tetragonal TiCoGe2 (P4/nmm, no. 129), (100)-oriented surface, thickness t = 7.4 Å by optPBE-vdW -> average DOS within approximately ±0.2 eV of the Fermi level 0.642 states/eV per atom
orthorhombic Ta6Cr5Mn (Immm, no. 71), (001)-oriented surface, thickness t = 13.0 Å by HISS -> average DOS within approximately ±0.2 eV of the Fermi level 0.704 states/eV per atom
orthorhombic HfCoAs (Pnma, no. 62), (100)-oriented surface, thickness t = 9.6 Å by mBEEF -> average DOS within approximately ±0.2 eV of the Fermi level 0.603 states/eV per atom
tetragonal La3Si2C2 (I4/mmm, no. 139), (100)-oriented surface, thickness t = 7.6 Å by vdW-DF3-opt1 -> average DOS within approximately ±0.2 eV of the Fermi level 0.749 states/eV per atom
cubic MgHfPtPd (F-43m, no. 216), (110)-oriented surface, thickness t = 6.8 Å by r²SCAN+SOC -> average DOS within approximately ±0.2 eV of the Fermi level 0.594 states/eV per atom
tetragonal NbRh2Zn (I4/mmm, no. 139), (100)-oriented surface, thickness t = 8.1 Å by DFT-r2SCAN -> average DOS within approximately ±0.2 eV of the Fermi level 0.789 states/eV per atom
Co2ZnAl3 (P4/mmm) by DFT-HSE06 -> average DOS within approximately ±0.2 eV of the Fermi level 0.222 states/eV per atom, spin polarization near the Fermi level -2.50 %, largest on-site spin moment 1.036 Bohr magnetons
YFe4Sn6, slab cut parallel to the (001) plane, ~9 Å thick, indexed on the ordered crystal's axes, outermost Sn replaced by Si by DFT-PBEsol -> average DOS within approximately ±0.2 eV of the Fermi level 0.916 states/eV per atom, spin polarization near the Fermi level -29.22 %, largest on-site spin moment 1.586 Bohr magnetons
monoclinic Rh5Cu (C2/m, no. 12) by HISS -> average DOS within approximately ±0.2 eV of the Fermi level 0.803 states/eV per atom
tetragonal MgYPt2 (P4/mmm, no. 123) by BLYP -> average DOS within approximately ±0.2 eV of the Fermi level 0.353 states/eV per atom
rhombohedral IrRh2NiAl4 (R-3m, no. 166), (10-10)-oriented surface, thickness t = 4.8 Å by DFT-HSE06 -> average DOS within approximately ±0.2 eV of the Fermi level 0.342 states/eV per atom
tetragonal MgTaGe (P4/nmm, no. 129) by DFT-r2SCAN -> average DOS within approximately ±0.2 eV of the Fermi level 0.363 states/eV per atom
TiNbAlN (P-6m2), (11-20) surface, 6.0 Å film by DFT-PBEsol -> average DOS within approximately ±0.2 eV of the Fermi level 0.641 states/eV per atom
In2Te (P-3m1) by DFT-PBEsol -> average DOS within approximately ±0.2 eV of the Fermi level 0.346 states/eV per atom, mean magnitude of the group velocity on the Fermi surface 8.171 10⁵ m/s
PtTeSe4 (C2/m) by rVV10 -> average DOS within approximately ±0.2 eV of the Fermi level 0.389 states/eV per atom, G_VRH 16.61 GPa, polycrystalline Young's modulus (Hill) 44.06 GPa, Voigt-Reuss-Hill Poisson ratio ν_VRH 0.326
hexagonal Ni2SnSb (P-6m2, no. 187) by DFT-r2SCAN -> average DOS within approximately ±0.2 eV of the Fermi level 0.477 states/eV per atom, mean magnitude of the group velocity on the Fermi surface 6.772 10⁵ m/s
tetragonal RuNi4Ga5 (P4/mmm, no. 123) by r²SCAN+rVV10 -> average DOS within approximately ±0.2 eV of the Fermi level 0.462 states/eV per atom
tetragonal ordered Hf2.5Zr0.5Co2 (P4/mmm, no. 123), (110)-oriented surface, thickness t = 8.9 Å by DFT-PBEsol -> average DOS within approximately ±0.2 eV of the Fermi level 0.849 states/eV per atom, largest on-site spin moment 0.000 Bohr magnetons
hexagonal ScPtNiGa (P6_3mc, no. 186), (11-20)-oriented surface, thickness t = 10.4 Å by DFT-PBEsol -> average DOS within approximately ±0.2 eV of the Fermi level 0.607 states/eV per atom
tetragonal Ni2CuAl (I-4m2, no. 119) by DFT-HSE06 -> average DOS within approximately ±0.2 eV of the Fermi level 0.307 states/eV per atom, mean magnitude of the group velocity on the Fermi surface 8.135 10⁵ m/s
trigonal Mo2C (dimolybdenum carbide) (P-31m, no. 162) by DFT-PBEsol -> average DOS within approximately ±0.2 eV of the Fermi level 0.641 states/eV per atom
cubic Zr (zirconium) (Fm-3m, no. 225), (110)-oriented surface, thickness t = 11.0 Å by DFT-PBEsol -> average DOS within approximately ±0.2 eV of the Fermi level 1.527 states/eV per atom
tetragonal Y3Ru2In (P4/mmm, no. 123) by DFT-r2SCAN -> average DOS within approximately ±0.2 eV of the Fermi level 0.490 states/eV per atom
orthorhombic La3Ni2Ge2 (Immm, no. 71), (100)-oriented surface, thickness t = 8.5 Å by DFT-r2SCAN -> average DOS within approximately ±0.2 eV of the Fermi level 0.846 states/eV per atom
orthorhombic ZrWGe (Pnma, no. 62), (100)-oriented surface, thickness t = 14.0 Å by DFT-PBEsol -> average DOS within approximately ±0.2 eV of the Fermi level 0.552 states/eV per atom
tetragonal TiGa2 (I4_1/amd, no. 141), (001)-oriented surface, thickness t = 18.1 Å by HSEsol -> average DOS within approximately ±0.2 eV of the Fermi level 0.280 states/eV per atom
rhombohedral FeCoPtNi (R3m, no. 160), (11-20)-oriented surface, thickness t = 5.2 Å by DFT-PBEsol -> average DOS within approximately ±0.2 eV of the Fermi level 1.194 states/eV per atom, spin polarization near the Fermi level -69.12 %, largest on-site spin moment 2.970 Bohr magnetons
tetragonal YNi2SiP (I4mm, no. 107), (100)-oriented surface, thickness t = 3.9 Å by DFT-PBEsol -> average DOS within approximately ±0.2 eV of the Fermi level 0.504 states/eV per atom
InSnBi (F-43m) by DFT-HSE06 -> average DOS within approximately ±0.2 eV of the Fermi level 0.288 states/eV per atom, mean magnitude of the group velocity on the Fermi surface 7.589 10⁵ m/s
orthorhombic GdFeC2 (Amm2, no. 38) by DFT-r2SCAN -> average DOS within approximately ±0.2 eV of the Fermi level 0.445 states/eV per atom, mean magnitude of the group velocity on the Fermi surface 3.079 10⁵ m/s, spin polarization near the Fermi level -39.92 %, largest on-site spin moment 6.953 Bohr magnetons
tetragonal GdCoSi3 (I4mm, no. 107), (100)-oriented surface, thickness t = 6.0 Å by DFT-PBEsol -> average DOS within approximately ±0.2 eV of the Fermi level 0.501 states/eV per atom, spin polarization near the Fermi level -3.76 %, largest on-site spin moment 6.953 Bohr magnetons
Au6Ag5Ge (Immm), (001) surface, 18.3 Å film by DFT-r2SCAN -> average DOS within approximately ±0.2 eV of the Fermi level 0.287 states/eV per atom